Computed values

When the body-centred cubic Mo(110) / melt-quenched MoO2 / body-centred cubic Mo(110) structure with a MoO2 thickness near 10 Å (mean of 3 small samples, listed from the bottom up, close-packed rows parallel) is calculated with r2SCAN (remark: this method missed its lab check; a learned potential made the glass; the film has reacted with the leads), the unrelaxed work of separation at the weakest rigid cut is 2.86 J/m² and the work of separation with relaxation, at the weakest rigid cut is 1.29 J/m².

We ran LDA on MgO in the rock-salt structure with Be occupying 4 of the 16 Mg sites in the cell (one quasi-random cell, (001) film at -2% biaxial strain, space group P1, pseudocubic axes a ≤ b, single domain at 0 K and fixed strain) (remark: not checked against measurements; r2SCAN+rVV10 misses the rise in permittivity seen in real (Be,Mg)O films) and found that its cross-plane relative permittivity εr from the D–E chord between ±1 MV/cm is 11.8, its change in out-of-plane polarization from 0 to 1 MV/cm is 0.95 μC/cm2 and its electrostatic energy density stored at 1 MV/cm along the film normal is 0.48 J/cm³.

When an O atom (bonded to 1 Ga and 3 Zn; 2.40 Å from the defect) at an O vacancy (charge +2; the missing O was bonded to 2 Ga and 2 Zn; nearest metals Zn at 1.6 Å, Zn at 2.1 Å, Ga at 2.4 Å, Ga at 2.9 Å and Zn at 3.1 Å) in amorphous Ga-Zn mixed oxide with a molar Ga-to-Zn ratio of 1:2 is calculated with HSE06 on r2SCAN geometries (remark: such values missed their lab check; a learned potential made the glass; includes a lasting rearrangement of the glass), the ¹⁷O quadrupolar coupling constant C_Q is -1.58 MHz.

When wurtzite AlN with Mg on 4.17% of the cation sites and Sn on 4.17% of the cation sites (stress-free, one quasi-random Al44Mg2Sn2N48 cell, uniform polarization reversal through the layered hexagonal structure) is calculated with r2SCAN (remark: not checked against measurements), the polarization switching barrier is 236.2 meV per formula unit, the energy of the switched state relative to the initial state, with the dopant sites unchanged is 2.1 meV per formula unit and the spontaneous polarization Ps (half the switched charge along c) is 132.5 μC/cm2.